4H-carborundum, Al–F complex (Al_Si–F_C), 4H polytype, charge +2, on the C site with 4 Si at 1.89 Å and the Si site with 4 C at 1.89 to 1.90 Å by r²SCAN (remark: such values missed their lab check) → initial-state Si 2p core-level binding-energy shift relative to the perfect crystal, averaged over 2 atoms 3.6 Å from the defect center 0.44 eV, initial-state Si 2p core-level shift ΔEB with respect to the perfect crystal for the atom at 3.8 Å from the defect centre 0.46 eV, initial-state Si 2p core-level shift ΔEB with respect to the perfect crystal for the atom at 3.9 Å from the defect centre 0.51 eV, initial-state C 1s core-level shift ΔEB with respect to the perfect crystal for the atom at 3.9 Å from the defect centre 1.02 eV, carbon 1s initial-state core-level shift (CLS) in binding energy with respect to the pristine crystal, for the one atom with the lower value among 2 inequivalent types 4.0 Å from the center of the defect 1.10 eV, C 1s BE shift vs. defect-free bulk in the initial-state approximation (single atom 4.0 Å from the defect centre, higher-valued of 2 environments at this distance) 1.18 eV